- initially unpassivated, dimerized germanium (100) in the buckled p(2×2) structure, after adsorbing 0.8 sulfur atoms per nm², 1.28 nm² supercell: r2SCAN+rVV10 (remark: this method missed its lab check on level shifts) vacuum level shift relative to the unmodified surface, referenced to the electrostatic potential deep in the slab 0.22 eV